Simulation summary

[LC-ωPBE-D3(BJ)/SMD//B3LYP-D4] aqueous hydrolysis by water of the Ti-O bond in the titanium silicate cluster model TiF3-OSi(OH)3, 3 further explicit waters, in pure water, hydrolysis (remark: this method missed its lab check; no saddle was found, so a constrained structure stands in for it; includes the metal's uptake of water; the metal may hold too few waters; forms with a further bridge, which can be much lower, were left out): Gibbs free energy of activation for Ti–O bond cleavage at 25 °C relative to the separated reactants = -1.3 kJ mol⁻¹
[ωB97M-V/SMD//B3LYP-D4] Si-Br scission by OH⁻ (aq., Si(SiH3)3-Br cluster for post-halogen-etch Si), 1 further explicit water, etchant at 1 mol/L, direct path with no adduct (remark: this method missed its lab check; no saddle was found, so a constrained structure stands in for it; in ωB97M-V/SMD it lies below a neighboring minimum, so is no barrier from that side; with so few waters the separated reactants lie too high, so the etchant seems too reactive): relative free energy of the TS (Si-O formation, Si-Br cleavage and H transfer, separated reactants = 0, 25 °C) = 27.2 kJ mol⁻¹
[ωB97M-V/C-PCM//B3LYP-D4] aqueous-phase oxidation by the HO2⁻ anion of the Ge–H bond in SiGe modeled as a Ge(GeH3)(SiH3)2–H cluster, 3 further explicit waters, etchant at 1 mol/L, one-step oxidation (remark: this method missed its lab check; probably too high, as this functional overestimates saddles with a long O-O bond): ΔGTS vs. isolated reactants (Ge–O + H–O formation, Ge–H + O–O scission, T = 25 °C) = 139.4 kJ mol⁻¹
[ωB97M-V/C-PCM//B3LYP-D4] the aqueous oxidation of the Ge-Ge bond of GeH2(GeH3)-GeH3 (a cluster model of germanium) by H2O2 with HF, 3 further explicit waters, etchant at 1 mol/L, its parts already together, one-step oxidation (remark: this method missed its lab check; probably too high, as this functional overestimates saddles with a long O-O bond): Gibbs energy of the transition state relative to the separated reactants (2 Ge-O bonds form, Ge-Ge breaks, O-O breaks and 2 H transfers, 25 °C) = 168.1 kJ mol⁻¹
[ωB97M-V/C-PCM//B3LYP-D4] aqueous-phase oxidation by the HO2⁻ anion of the Ge–H bond in SiGe modeled as a GeH(SiH3)2–H cluster, 3 further explicit waters, etchant at 1 mol/L, one-step oxidation (remark: this method missed its lab check; probably too high, as this functional overestimates saddles with a long O-O bond): Gibbs energy barrier ΔG‡ from separated reactants, new Ge-O and H-O bonds, cleaved Ge-H and O-O bonds and H transfer, 25 °C = 141.9 kJ mol⁻¹
[LC-ωPBE-D3(BJ)/SMD//B3LYP-D4] oxidation in water of the germanium–hydrogen bond of GeH(GeH3)2-H, a cluster representing germanium, by Cl2, 3 further explicit waters, etchant at 1 mol/L, one-step oxidation (remark: this method missed its lab check; no saddle was found, so a constrained structure stands in for it): Gibbs energy of the transition state relative to the separated reactants (Ge-Cl forms, H-O forms, Ge-H breaks, Cl-Cl breaks and H transfer, 25 °C) = 18.4 kJ/mol
[ωB97M-V/C-PCM//B3LYP-D4] Si-Cl scission by OH⁻ (aq., Si(SiH3)3-Cl cluster for post-halogen-etch Si), no further explicit waters, etchant at 1 mol/L, direct path with no adduct (remark: this method missed its lab check; no saddle was found, so a constrained structure stands in for it; with so few waters the separated reactants lie too high, so the etchant seems too reactive): transition-state free energy relative to infinitely separated reactants at 25 °C (Si–O bond forms as Si–Cl bond breaks) = 16.4 kJ mol⁻¹
[ωB97M-V/C-PCM//B3LYP-D4] the aqueous oxidation of the Ge-H bond of Ge(SiH3)3-H (a cluster model of SiGe) by H2O2 with HF, 3 further explicit waters, etchant at 1 mol/L, its parts already together, one-step oxidation (remark: this method missed its lab check; probably too high, as this functional overestimates saddles with a long O-O bond): Gibbs energy barrier ΔG‡ from separated reactants, new Ge-O and H-O bonds, cleaved Ge-H and O-O bonds and H transfer, 25 °C = 154.2 kJ mol⁻¹
[ωB97M-V/SMD//B3LYP-D4] oxidation of the Ge–H bond in GeH3-H by H2SO5 in aqueous solution, 3 further explicit waters, etchant at 1 mol/L, its parts already together, one-step oxidation (remark: this method missed its lab check; probably too high, as this functional overestimates saddles with a long O-O bond): Gibbs energy barrier ΔG‡ from separated reactants, new Ge-O and H-O bonds, cleaved Ge-H and O-O bonds and H transfer, 25 °C = 132.0 kJ mol⁻¹
[PBE0-D3(BJ)/SMD//B3LYP-D4] solution-phase oxidation of the Ge-Ge linkage of GeH(SiH3)2-GeH3 (a molecular cluster representing SiGe) by CH3C(O)OOH in water, 3 further explicit waters, etchant at 1 mol/L, one-step oxidation (remark: this method missed its lab check): relative Gibbs energy of the TS referenced to separated reactants (2 Ge-O bonds formed, Ge-Ge bond broken, O-O bond broken, H transferred, 25 °C) = 131.5 kJ mol⁻¹
[ωB97M-V/C-PCM//B3LYP-D4] the aqueous cleavage of the Hf-O bond of Hf(OH)3-OAl(OH)2(H2O) (a cluster model of doped or mixed HfO2) by water, 3 further explicit waters, in pure water, hydrolysis (remark: this method missed its lab check; includes the metal's uptake of water; the metal may hold too few waters; forms with a further bridge, which can be much lower, were left out): Gibbs free energy of activation for Hf–O bond cleavage at 25 °C relative to the separated reactants = -48.5 kJ mol⁻¹
[LC-ωPBE-D3(BJ)/SMD//B3LYP-D4] Si-Si oxidation in the Si(SiH3)(OH)2-SiH3 silicon cluster model by H2SO5(aq), 3 further explicit waters, etchant at 1 mol/L, its parts already together, one-step oxidation (remark: this method missed its lab check): Gibbs energy of the transition state relative to the separated reactants (2 Si-O bonds form, Si-Si breaks, O-O breaks and 2 H transfers, 25 °C) = 102.7 kJ mol⁻¹
[ωB97M-V/C-PCM//B3LYP-D4] wet-chemical oxidation of the Ge–Ge bond in the germanium model Ge(GeH3)2(OH)-GeH3 with aqueous H2SO5 as the oxidant, 3 further explicit waters, etchant at 1 mol/L, its parts already together, one-step oxidation (remark: this method missed its lab check; probably too high, as this functional overestimates saddles with a long O-O bond): relative Gibbs energy of the TS referenced to separated reactants (2 Ge-O bonds formed, Ge-Ge bond broken, O-O bond broken, H transferred, 25 °C) = 117.9 kJ mol⁻¹
[ωB97M-V/C-PCM//B3LYP-D4] Ge-Ge bond oxidation of GeH(GeH3)2-GeH3 (germanium cluster model) by H2O2 with HF in aqueous solution, 3 further explicit waters, etchant at 1 mol/L, its parts already together, one-step oxidation (remark: this method missed its lab check; probably too high, as this functional overestimates saddles with a long O-O bond): relative Gibbs energy of the TS referenced to separated reactants (2 Ge-O bonds formed, Ge-Ge bond broken, O-O bond broken, H transferred, 25 °C) = 164.6 kJ mol⁻¹